Q: What does r²SCAN give for vanadium-gallium in Pm-3n, cubic (constrained to the Nb3Ga lattice)?
A: The mean distance to the nearest neighbour is 2.658 Å and the mean distance from the V site to its 14 nearest neighbours is 3.000 Å.

Task: estimate the r²SCAN result for MgZnIn4O8 in F-43m (-2.25% uniaxial strain along [111], other dimensions held).
Answer: mean distance to the nearest neighbour 2.050 Å, shortest distance from O to its first shell of neighbours 1.993 Å and longest distance from O to its first shell of neighbours 2.173 Å

Q: What does r²SCAN give for AlMo5 in Cmmm, orthorhombic (constrained to the Ta5Al lattice)?
A: The mean distance to the nearest neighbour is 2.821 Å and the mean distance from the Mo site to its first shell of neighbours is 3.006 Å.

Task: estimate the HSE result for ClK3O in P4/mbm, tetragonal (constrained to the K3OBr lattice).
Answer: mean distance to the nearest neighbour 2.782 Å and mean distance from the Cl site to its 12 nearest neighbours 3.708 Å

Task: estimate the r²SCAN result for Mg5CdO6 in P2/m (on the lattice of Mg5ZnO6).
Answer: mean distance to the nearest neighbour 2.062 Å and mean distance from the Cd site to its 6 nearest neighbours 2.228 Å

Q: What does r²SCAN give for C2SiTi in P63mc, hexagonal (-4.5% (10-10) biaxial strain, out-of-plane dimension fixed)?
A: The mean distance to the nearest neighbour is 1.859 Å, the shortest distance from Si to its first shell of neighbours is 1.823 Å and the longest distance from Si to its first shell of neighbours is 1.904 Å.

Q: What does GGA-PBEsol give for SrPbF6 in R-3 (on the lattice of SrSnF6)?
A: The mean distance to the nearest neighbour is 2.116 Å and the mean distance from the Pb site to its 6 nearest neighbours is 2.076 Å.

Q: What does r²SCAN give for Ti4N3O in Cmmm (on the lattice of Zr4N3O)?
A: The mean distance to the nearest neighbour is 2.220 Å and the mean distance from the Ti site to its 6 nearest neighbours is 2.300 Å.

Task: estimate the r2SCAN+D3(BJ) result for Hg2SSe3Te2 in Cm, monoclinic (+1.5% (001) biaxial strain, out-of-plane dimension fixed).
Answer: mean distance to the nearest neighbour 2.558 Å, shortest distance from Se to its first shell of neighbours 2.516 Å and longest distance from Se to its first shell of neighbours 2.827 Å

Q: What does HSE give for AgF4Y in P4/mmm, tetragonal (constrained to the LaAgF4 lattice)?
A: The mean distance to the nearest neighbour is 2.427 Å and the mean distance from the Y site to its 8 nearest neighbours is 2.380 Å.

Q: What does HSE give for OS3Si2 in C2, monoclinic (+3% (010) biaxial strain, out-of-plane dimension fixed)?
A: The mean distance to the nearest neighbour is 1.887 Å, the shortest distance from S to its first shell of neighbours is 2.126 Å and the longest distance from S to its first shell of neighbours is 2.150 Å.

Q: What does r²SCAN give for Ti2ZnGe3 in Amm2 (+2% biaxial strain in the (100) plane, other dimensions held)?
A: The mean distance to the nearest neighbour is 2.641 Å, the shortest distance from Ti to its first shell of neighbours is 2.647 Å and the longest distance from Ti to its first shell of neighbours is 3.287 Å.